DFT results

compound & space group & case & functional & length of the defect's B-F bond [angstrom] \\
\hline
wurtzite GaN & P63mc & B on Ga's site next to interstitial F, charge 0, C1 but nearly Cs symmetry & RPBE at r2SCAN's lattice & 1.403 \\